First-principles data

formula	space group	case	method	remark	result	experiment
Sc2O	P-3m1	-	SevenNet-l3i5 (machine-learned potential)	-	bulk modulus K 105 GPa	-
PbNa2GeO4	I222	-	MACE-MPA-0 (machine-learned potential)	-	ΔH_f -1.67 eV per atom	-
stannite-type Cu2CdGeTe4	-	(001) plane strained biaxially by +1.2%	LDA	-	computed E_gap 0.00 eV	-
HfSnPtSe6	P3m1	-	r2SCAN+D3(BJ)	-	volume per atom 24.3 A^3/atom	-
NaAg2AlBr6	Fm-3m	-	HSE06	-	computed E_gap 2.11 eV	-
V2Ru	I4/mmm	-	HSE12s	-	lowest optical phonon frequency at Γ (imaginary shown as negative) 191.1 cm^-1	-
wolframite InTaO4	P2/c	-	PBEsol	-	computed smallest direct gap 3.803 eV	-
CaPt2Au4	I4/mmm	-1.2% strain applied along the [110] axis	PBEsol	-	computed E_gap 0.00 eV	-
C4Cl6	C2/m	at 3 GPa	vdW-DF3-opt1	-	hole eff. mass (directional harmonic avg.) 1.260 m_0	-
CdTiSi2O7	C2	-	QSGW	-	computed smallest direct gap 6.481 eV; median optical excitation energy 12.88 eV	-
Sc4CoPd2Zn	R-3m	-	PBEsol	-	elastic modulus C33 175.9 GPa; elastic modulus C44 43.28 GPa; Poisson's ratio ν_H in the Hill approximation 0.331; polycrystalline longitudinal sound velocity 5.189 km/s; transverse sound velocity v_t of the polycrystalline aggregate 2.610 km/s; Debye temperature derived from elastic moduli 339.6 K	-
ZrCr2SiC4	P3m1	-	PBEsol	-	volume per atom 11.3 A^3/atom	-
NpI3	P6_3/m	-	HSE06+SOC	not the ground state	magnetic moment 0.92 μB/atom	-
ZnB2SiO6	R-3	-	r2SCAN	-	ΔH_f -2.49 eV per atom	-
NaAuO2	Cmcm	uniaxial strain ∥ [010]: +3%, transverse dimensions constant	PBEsol	-	uniaxial stress (+ tensile, − compressive) 3.271 GPa	-
TiAu6Pb	C2/m	-	r2SCAN	-	ΔH_f -0.16 eV per atom	-
Co5Pt4	I4/mmm	-	LDA	doubtful: it includes the strain energy of another functional's geometry	ΔH_f -0.03 eV per atom	-
BaAg2	Cmmm	-	HISS	-	DOS within ~0.4 eV of E_F 0.382 states/eV per atom; G_H 14.02 GPa; modulus of elasticity (Hill average) 36.50 GPa; ω_max(Γ) of the simulation cell 122.2 cm^-1; Poisson's ratio ν_H in the Hill approximation 0.302; polycrystalline longitudinal sound velocity 2.800 km/s	-
Nb3In	Pm-3n	-2% biaxial strain in the (001) plane	LDA	-	DOS within ~0.2 eV of E_F 1.471 states/eV per atom	-
ZnS	P3m1	-	HSE06	-	computed E_gap 3.31 eV	ZnS (zincblende, F-43m): band gap 3.54 eV (300 K, direct)
Rb2GeSe2O8	R-3m	-	SevenNet-l3i5 (machine-learned potential)	-	elastic modulus C44 15.43 GPa; Poisson's ratio ν_H in the Hill approximation 0.301; polycrystalline longitudinal sound velocity 3.930 km/s; transverse sound velocity v_t of the polycrystalline aggregate 2.099 km/s; Debye temperature derived from elastic moduli 276.1 K	-
C5H8Te3	C2/c	-	revM06	-	computed E_gap 3.08 eV	-
Ta2Al3	Cmcm	at 10 GPa	PET-OMat-S (machine-learned potential)	-	volume per atom 15.5 A^3/atom	-
Cs2CdSi	Cmcm	on the lattice of Cs2ZnSi	HSE06	doubtful	electron band mass 0.36 m_0	-